{"compound": "orthorhombic Li2Se", "space_group": "No. 43", "method": "hybrid DFT (HSE06)", "remark": "without LO-TO splitting", "highest zone-center phonon frequency [cm-1]": 427}
{"compound": "trigonal V6CO2", "space_group": "No. 162", "system": "on the lattice of Ti6CO2", "method": "DFT (r2SCAN)", "remark": "doubtful", "phonon-limited resistivity at 300 K [μΩ cm]": 137.6}
{"compound": "hexagonal NiPtCo4", "space_group": "No. 191", "system": "at 3 GPa", "method": "EAM (force field)", "volume [Å³/atom]": 11.3}
{"compound": "MgCdZn2S4", "space_group": "P-42m", "system": "-2% biaxial strain in the (001) plane", "method": "hybrid DFT (HSE06)", "strain normal to the (001) plane [%]": 2.424}